Calculated properties

formula, symmetry, case, method, calculated smallest direct gap [eV]
hexagonal Al2SeS, P-6m2, (0001)-plane biaxial strain: +1.6%, GW (G₀W₀@PBE), 3.157
orthorhombic Al4GaP5, Imm2, -1% [010] uniaxial strain, r²SCAN, 1.980